DFT results

Within GGA-PBEsol, Zr_Ti (6-fold site) in titanium vanadium telluride Ti3VTe6 (space group R-3, rhombohedral) (1 in 12) is found to have a DOS within ~0.4 eV of EF of 0.711 states/eV per atom, an electron spin polarization in an energy window around EF of 11.93 %, a net spin magnetization integrated over the cell of 7.109 μ_B and a largest local magnetic moment (spin contribution) of 1.746 μ_B.
Within HSE, the cadmium mercury zinc selenide CdHg2Zn2Se5 (space group R3m, rhombohedral) is found to have an average volume per atom of 26.8 A^3/atom.
A (11-20)-oriented surface of uranium copper phosphide UCu2P2 (space group P-3m1, trigonal) (5.8 Å film) was studied in PBEsol+SOC, where its workfunction equals 3.76 eV.
Ti_Hf in full-Heusler HfNi2Sn (1 in 8) was studied in HSE12, where its DOS within ~0.4 eV of EF equals 0.276 states/eV per atom.
In_Ge in GeSi12C (space group R3m, rhombohedral) (1 in 4) was studied in PET-MAD-S 1.6 (machine-learned potential), where its ΔE_sub equals 1.41 eV.
Within HSE03, a (110)-oriented surface of intermetallic MnRhNiGa (space group F-43m, cubic) (6.2 Å film) is found to have a calculated bandgap energy of 0.00 eV.
Within GGA-PBEsol, intermetallic Cu8In (space group I4/mmm, tetragonal) is found to have a lowest Γ-point phonon frequency excluding acoustic modes (imaginary reported as negative) of 110.0 cm^-1.
The (001) surface of PdTeI (space group P42/mmc) (5.6 Å film) was studied in rMS-RPBEl (remark: doubtful: it includes the strain energy of another functional's geometry), where its E_surf equals 0.13 J/m².
Within BLYP, rock-salt cadmium sulphide is found to have a calculated highest occupied to lowest unoccupied eigenvalue gap of 0.107 eV.
Within LAK, Nb4Se3S3 (space group Pm) is found to have a DOS within ~0.4 eV of EF of 0.445 states/eV per atom.
Within r²SCAN, a (110)-oriented surface of La5As4Bi (space group I4/mmm, tetragonal) (9.3 Å film) is found to have an E_surf of 0.57 J/m².
Si_Ga (site 3 of 6) in Ga6P5Sb (space group P3m1, trigonal) (1 in 18) was studied in r²SCAN, where its a-axis lattice constant equals 3.929 Å, its lattice parameter c equals 19.29 Å, its mean dopant-site bond length (CN = 4) equals 2.300 Å and its ΔV/V (per-atom volumes) equals -0.332 %.
the manganese cobalt germanide Mn3Co2Ge3 (space group P63/mcm, hexagonal) was studied in GGA-PBEsol, where its DOS within ~0.4 eV of EF equals 0.843 states/eV per atom, its electron spin polarization in an energy window around EF equals -30.61 % and its largest local magnetic moment (spin contribution) equals 2.829 μ_B.
Within rMS-RPBEl, V substituting for Mo in TiMoC2 (space group R-3m) (1 in 7) is found to have a DOS within ~0.4 eV of EF of 0.344 states/eV per atom.
intermetallic MgAuZn2 (space group I4/mmm, tetragonal) was studied in HISS+SOC, where its DOS within ~0.2 eV of EF equals 0.147 states/eV per atom.
Within sX-LDA, the (10-10) surface of K2Mg2Si2O7 (space group P-31m) (8.8 Å film) is found to have an electron affinity χ of 0.87 eV.
The (100) surface of Na2InGaSe4 (space group I-4) (13.4 Å film) was studied in optB88-vdW, where its ionization energy equals 5.64 eV.
A (110)-oriented surface of Cd2SeTe (space group I-42d, tetragonal) (4.4 Å film) was studied in HSEsol, where its electron affinity χ equals 3.42 eV.
The (0001) surface of Cu2Sn3 (space group R-3c) (10.5 Å film) was studied in HSE, where its workfunction equals 4.22 eV.
Within r2SCAN+D3(BJ), Rb2SeCl6 (space group Fm-3m, cubic) is found to have a calculated widest DOS gap near the Fermi level EF of 2.667 eV and a calculated highest occupied to lowest unoccupied eigenvalue gap of 2.667 eV.
cobalt aluminide (space group P213, cubic) was studied in GGA-PBEsol, where its average volume per atom equals 11.7 A^3/atom.
Within HSE, neutral V_N (next to 2 Ga and 2 In) in indium gallium nitride InGa3N4 (space group Pmm2, orthorhombic) (32-atom cell, from the pure elements) (remark: doubtful: it includes the strain energy of another functional's geometry) is found to have an E_f of 2.53 eV.
intermetallic Sr4Ca3Zn2 (space group C2/m, monoclinic) was studied in r²SCAN, where its minimum interatomic distance equals 3.063 Å.
Within GGA-PBEsol, intermetallic Zr3Pt4 (space group R-3, rhombohedral) is found to have a DOS within ~0.4 eV of EF of 0.653 states/eV per atom.